Formula; Space group; Case; Theory; Enthalpy of formation [eV per atom]
BeSiN2; Pmc2_1, #26; -; HSE06; -1.3
Ta4VB5; Cmcm, #63; nonmagnetic calculation; PBE; -0.8